[HSE06 hybrid DFT] Cs2KI3, (11-20) surface slab, thickness ≈ 10 Å, indexed as {110} in the underlying cubic cell, Na substituted for the outermost Cs: CBM depth below vacuum = 2.14 eV
[r²SCAN+rVV10] FeSeS (P213), (001) surface plane, 8.3 Å slab: CBM depth below vacuum = 4.34 eV
[HISS] CaAg2S2 (P-3m1), (11-20) surface plane, 4.1 Å slab: CBM depth below vacuum = 2.97 eV
[HISS] Mg2STe (I-42d), (110) surface plane, 6.4 Å slab: CBM depth below vacuum = 2.80 eV
[HSE06 hybrid DFT] BaSr5O6 (C2/m), (010) surface plane, 5.5 Å slab: CBM depth below vacuum = 1.57 eV
[DFT-LDA] SbP (R3m), two-dimensional structure, number of layers: 1 (remark: doubtful): CBM depth below vacuum = 3.78 eV
[TASK] CaTiF6, (001) surface slab, around 8 angstroms thick, outermost fluorine swapped out for bromine: CBM depth below vacuum = 4.62 eV
[HSE06 hybrid DFT] BiAs3Se6 (P21/m), (100) surface, 21.9 Å film: CBM depth below vacuum = 4.69 eV
[r²SCAN+D3(BJ)] LaOAt (P4/nmm), two-dimensional structure, 2 layers thick: CBM depth below vacuum = 2.72 eV
[revTPSS] MgTe (P42/mnm), (100) surface plane, 15.5 Å slab: CBM depth below vacuum = 3.55 eV
[rVV10] Y2O2BrI (P4mm), two-dimensional structure, 2 layers thick: CBM depth below vacuum = 3.10 eV
[sX-LDA] BaTeO4 (P21/c), (001) surface, 13.5 Å film: CBM depth below vacuum = 2.62 eV